HSE06 gives Ga on Si's site next to interstitial F in 4H-SiC (P63mc) (4H polytype, charge -1, spin 1/2, on the hexagonal site of Si, about C1 symmetry, nucleus: Si with 4 C at 1.83 to 1.89 Å, 1.83 Å from the atom with the most spin, mean of 2 alike) (remark: this charge is never the stable one) a spin density integrated over the atom's Voronoi cell of 0.011 electrons, a s-orbital spin population in the atom's PAW sphere of -0.003 electrons, a PAW-sphere p spin population of the atom of -0.007 electrons and an atomic d spin population ρd (PAW sphere) of 0.013 electrons.
DD-PBE0 on HSE06 geometries predicts that Si on P's site in zinc-blende GaP (F-43m) (charge 0, spin 1/2, about Cs symmetry, nucleus: Ga with 3 P at 2.34 to 2.36 Å and 1 Si at 2.45 Å, 2.45 Å from the atom with the most spin) (remark: probably depends on the cell's size; sensitive to the k-mesh) has a spin density integrated over the atom's Voronoi cell of 0.080 electrons.
PBEsol on HSE06 geometries gives a Li–Ca defect pair (Liᵢ–Ca_Hf) in monoclinic HfO₂ (P2₁/c) (charge 0, spin 1/2, about C1 symmetry, nucleus: Hf with 7 O at 2.05 to 2.20 Å, 3.52 Å from the atom with the most spin) (remark: this charge is never the stable one) a spin density integrated over the atom's Voronoi cell of -0.003 electrons.
r²SCAN on HSE06 geometries gives a Cl substitutional in diamond cubic Si (charge 0, spin 1/2, about C1 symmetry, nucleus: Si with 4 Si at 2.35 to 2.36 Å, 3.65 Å from the atom with the most spin) (remark: may be spin-contaminated) a spin density integrated over the atom's Voronoi cell of 0.025 electrons.
r²SCAN on HSE06 geometries predicts that C on As's site next to a vacancy of As in zinc-blende GaAs (F-43m) (charge -1, spin 1/2, about C1 symmetry, nucleus: C with 4 Ga at 1.98 to 2.07 Å, part of the defect, 4.67 Å from the atom with the most spin) (remark: this charge is never the stable one) has a spin density integrated over the atom's Voronoi cell of 0.002 electrons.
r²SCAN on HSE06 geometries predicts that a Tc substitutional on Si in alpha-quartz O₂Si (charge 0, spin 1/2, about C2 symmetry, nucleus: Si with 4 O at 1.61 to 1.62 Å, 3.16 Å from the atom with the most spin, mean of 2 alike) (remark: the ground state is unsure) has a spin density integrated over the atom's Voronoi cell of 0.006 electrons.
r²SCAN on HSE06 geometries predicts that a Cr substitutional on Ti in rutile (O₂Ti) (charge -1, spin 3/2, about D2h symmetry, nucleus: Ti with 6 O at 1.89 to 2.00 Å, 2.91 Å from the atom with the most spin, mean of 2 alike) has a spin density integrated over the atom's Voronoi cell of 0.014 electrons.
DD-PBE0 on HSE06 geometries predicts that a vacancy–F defect pair (V_O–F_O) in hexagonal La₂O₃ (P3̄m1) (charge -1, spin 1, on the O site with 6 La at a mean 2.73 Å and the O site with 4 La at a mean 2.39 Å, about Cs symmetry, nucleus: La with 6 O at 2.31 to 2.75 Å and 1 F at 2.93 Å, 3.71 Å from the atom with the most spin) has a spin density integrated over the atom's Voronoi cell of 0.131 electrons.
PBEsol on HSE06 geometries predicts that a vacancy–F defect pair (V_Hf–F_O) in HfO₄Si (I4₁/amd) (charge 0, spin 1/2, about C1 symmetry, nucleus: F with 1 Si at 1.62 Å and 1 Hf at 2.46 Å, part of the defect, 3.14 Å from the atom with the most spin) (remark: this charge is never the stable one) has a spin density integrated over the atom's Voronoi cell of 0.000 electrons.
r²SCAN on HSE06 geometries gives a vacancy–C defect pair (V_Al–C_Al) in alpha-Al₂O₃ (R3̄c) (charge 0, spin 1, about C1 symmetry, nucleus: C with 3 O at 1.28 to 1.29 Å, part of the defect, 6.87 Å from the atom with the most spin) (remark: the ground state is unsure) a spin density integrated over the atom's Voronoi cell of -0.001 electrons.
r²SCAN on HSE06 geometries gives an O–F defect pair (Oᵢ–Fᵢ) in zinc-blende GeSi (an ordered alloy, charge 0, spin 1/2, about Cs symmetry, nucleus: Si with 4 Ge at 2.38 to 2.40 Å, 2.38 Å from the atom with the most spin) (remark: this charge is never the stable one; sensitive to the k-mesh) a spin density integrated over the atom's Voronoi cell of 0.046 electrons.
HSE06 gives a W substitutional on Hf in HfO₄Zr (Pc) (polar orthorhombic phase, Hf and Zr in alternate (001) planes, charge -2, spin 1, about C1 symmetry, nucleus: W with 6 O at 2.07 to 2.28 Å and 1 Zr at 2.87 Å, part of the defect and with the most spin) (remark: this charge is never the stable one) a spin density integrated over the atom's Voronoi cell of 1.616 electrons, a s-orbital spin population in the atom's PAW sphere of 0.090 electrons, a PAW-sphere p spin population of the atom of 0.003 electrons and an atomic d spin population ρd (PAW sphere) of 1.485 electrons.
HSE06 predicts that a N–Ga defect pair (N_O–Ga_Sn) in cassiterite (O₂Sn) (charge -1, spin 1/2, about C2v symmetry, nucleus: Ga with 5 O at 1.98 to 2.04 Å and 1 N at 2.03 Å, part of the defect, 2.03 Å from the atom with the most spin) has a spin density integrated over the atom's Voronoi cell of -0.006 electrons, a s-orbital spin population in the atom's PAW sphere of -0.006 electrons, a PAW-sphere p spin population of the atom of -0.007 electrons and an atomic d spin population ρd (PAW sphere) of 0.001 electrons.
r²SCAN on HSE06 geometries predicts that an Ir substitutional on Si in beta-N₄Si₃ (charge -2, spin 1/2, about C1 symmetry, nucleus: Ir with 5 N at 2.01 to 2.43 Å, part of the defect and with the most spin) (remark: the ground state is unsure) has a spin density integrated over the atom's Voronoi cell of 0.616 electrons.
DD-PBE0 on HSE06 geometries gives a Sc–Nb defect pair (Sc_Zr–Nb_Zr) in monoclinic O₂Zr (charge -1, spin 1/2, about C1 symmetry, nucleus: Zr with 7 O at 2.04 to 2.29 Å, 3.41 Å from the atom with the most spin) a spin density integrated over the atom's Voronoi cell of 0.009 electrons.
PBEsol on HSE06 geometries predicts that a Pt substitutional in diamond-cubic Ge (Fd3̄m) (at the measured lattice, charge +1, spin 1/2, about C3v symmetry, nucleus: Ge with 1 Pt at 2.41 Å and 3 Ge at 2.46 Å, 2.41 Å from the atom with the most spin) (remark: sensitive to the k-mesh) has a spin density integrated over the atom's Voronoi cell of 0.153 electrons.